Crystal; Case; Functional; Remark; Ga 2p core-level binding energy shift relative to the Ga average in the defect-free film [eV]
amorphous InGaZnO4 (cooled at 3 K/ps); "Ga atom (with a share of the trapped electrons; neighbours O at 1.84, 1.89 and 1.99 Å; nearest metal In at 2.81 Å; 1.64 Å from the defect) at an O vacancy (charge 0; the missing O was bonded to 2 In and 1 Ga; nearest metals Ga at 1.6 Å, In at 1.8 Å, In at 2.4 Å, Ga at 3.3 Å and Zn at 3.4 Å)"; r2SCAN ΔSCF; "not checked against measurements; a learned potential made the glass"; -0.47